DFT results

At the r2SCAN on r2SCAN+rVV10 geometries level, a surface Ti atom (bonded to 5 O, and to F of the adsorbate; 0.6 Å below the adsorbate-free surface's top heavy atom) beside reacted SiF4 (split into F3Si (on O and Ti) and F (on Ti)) on bare TiO$_{2}$ anatase (101) surface (adsorption density 0.86 nm⁻²) (remark: other products may be lower) shows a ground-state Bader charge of Ti of 2.37 e.